PtPd4Cu4 (I4/mmm), neutral Cu vacancy, 27-atom cell, from the pure elements / HSE (remark: doubtful: it includes the strain energy of another functional's geometry) / formation enthalpy 1.61 eV
monoclinic CaInO2Cl (C2/m), (100) surface, 5.4 Å film / HSE / calculated minimum vertical band gap 2.810 eV
D022 Pd3In, Fe incorporated on the Pd sublattice (Fe_{Pd}) (site 2 of 2), 1 in 24 / BEEF-vdW (remark: doubtful: it includes the strain energy of another functional's geometry) / substitution energy 1.00 eV
orthorhombic InGa3As2Sb2 (Cmm2), neutral antisite As on the Sb sublattice (As_{Sb}), 32-atom cell, from the pure elements / LDA (remark: doubtful: it includes the strain energy of another functional's geometry) / formation enthalpy -0.24 eV
monoclinic LaSbP2 (Cm), (010) surface, 15.9 Å film / PBEsol+D3(BJ) / ionization potential 4.32 eV
monoclinic CuAu2Te4 (C2/m), (001) surface, 12.1 Å film / AM05 / mean density of states in a window of roughly ±0.2 eV centred on EF 0.518 states/eV per atom
tetragonal Ir3Rh2 (I4/mmm), neutral Ir vacancy (V_{Ir}) (next to 4 Ir and 8 Rh), 25-atom cell / MS-B86bl / mean density of states in a window of roughly ±0.4 eV centred on EF 1.035 states/eV per atom
orthorhombic Mn3Ga2Al (Cmmm), (100) surface, 7.6 Å film / HSE (remark: doubtful) / mean density of states in a window of roughly ±0.2 eV centred on EF 0.306 states/eV per atom / spin polarisation of the electronic states near the Fermi level -32.77 %